Computed values

At the PET-OMat-S (machine-learned potential) level, HfMnRhFe [F-43m] (remark: without LO-TO splitting) shows a top zone-centre optical mode of 193 cm⁻¹.
According to PET-OMAD-S (machine-learned potential), CsRbBrI [P4/mmm] (-3% uniaxial strain along [100]) (remark: without LO-TO splitting) has a top zone-centre optical mode of 86 cm⁻¹.
According to PET-OMat-S (machine-learned potential), InCuGeS3 [Ama2, #40] (remark: without LO-TO splitting) has a top zone-centre optical mode of 284 cm⁻¹.
According to SevenNet-0 (machine-learned potential), PbOsF6 (lead osmium fluoride) [R-3m, #166] (remark: without LO-TO splitting) has a top zone-centre optical mode of 568 cm⁻¹.
According to PET-MAD-S 1.6 (machine-learned potential), BeZn3S4 [P-43m] (remark: without LO-TO splitting) has a top zone-centre optical mode of 510 cm⁻¹.
At the PBEsol level, MgNiGe2 [Cmcm] (remark: without LO-TO splitting) shows a top zone-centre optical mode of 302 cm⁻¹.
At the rVV10 level, C4H6Se4 [P21/c, #14] (remark: without LO-TO splitting) shows a top zone-centre optical mode of 3097 cm⁻¹.
At the rVV10 level, C10H4Br2N4S4 [P21/c, #14] (at 4 gigapascals) (remark: without LO-TO splitting) shows a top zone-centre optical mode of 3195 cm⁻¹.